Simulation summary

According to transition-state theory on HSE06-D3(BJ)//r²SCAN+rVV10, the reaction O-H* + GaMe3 → O-GaMe2* + CH4 (GaMe3 = trimethylgallium) at a full inhibitor layer of (dimethylamino)trimethylsilane (bound by SiMe3(NMe2) + H* → SiC3H9* + C2H7N; 2.5 per nm²), less one molecule per cell, on a-HfO2 with an OH site density of 6.7 sites/nm² (1.19 nm² slab cell, gas phase at 10 Pa) (remark: not checked against measurements; one patch of a glass that a learned potential made; with estimated vibrations) has a log10 of the site-normalised net rate (s⁻¹) at 150 °C, parallel reactions not considered of 4.4, a log10 of the site-normalised net rate (s⁻¹) at 250 °C, parallel reactions not considered of 4.3 and a log10 of the site-normalised net rate (s⁻¹) at 350 °C, parallel reactions not considered of 3.8.